| formula | space group | case | method | remark | ΔE_sub [eV] |
|---|---|---|---|---|---|
| Ba₂GaSn₆ | Fm-3m, #225 | silicon dopant on a gallium site, 1 in 4 | optB88-vdW | doubtful: it includes the strain energy of another functional's geometry | 1.07 |